Calculated properties

Q: What does DD-PBE0 on HSE06 geometries give for a defect pair of silicon on the hafnium site and tantalum on the hafnium site in m-hafnium oxide (defect charge 0, electron spin 1/2, point symmetry ~C1)?
A: The net spin on all the Hf atoms is 0.04 electrons, the net spin on all the O atoms is 0.35 electrons, the net spin on all the Si atoms is 0.60 electrons and the net spin on all the Ta atoms is 0.01 electrons.

Q: What does r²SCAN on HSE06 geometries give for Ni on Hf's site in HfSiO4 in I41/amd (charge 0, spin 1, about C1 symmetry)?
A: The net spin on all the Hf atoms is 0.01 electrons, the net spin on all the Ni atoms is 1.73 electrons, the net spin on all the O atoms is 0.25 electrons and the net spin on all the Si atoms is 0.01 electrons.

Q: What does PBEsol on HSE06 geometries give for a defect pair of lanthanum on the hafnium site and tantalum on the hafnium site in HZO (HfZrO4) in Pc, No. 7 (polar orthorhombic polymorph, (001) planes occupied alternately by hafnium and zirconium, defect with net charge -1, electron spin 1/2 and symmetry close to C1)?
A: The net spin on all the Hf atoms is 0.02 electrons, the net spin on all the La atoms is 0.01 electrons, the net spin on all the O atoms is 0.27 electrons, the net spin on all the Ta atoms is 0.53 electrons and the net spin on all the Zr atoms is 0.18 electrons.

Task: estimate the HSE06 result for a defect pair of hafnium on the zirconium site and lanthanum on the zirconium site in monoclinic zirconia (defect charge 0, electron spin 1/2, point symmetry ~C1) (remark: a lower, rearranged state exists).
Answer: net spin on all the Hf atoms -0.01 electrons, net spin on all the La atoms 0.02 electrons, net spin on all the O atoms 1.01 electrons and net spin on all the Zr atoms -0.02 electrons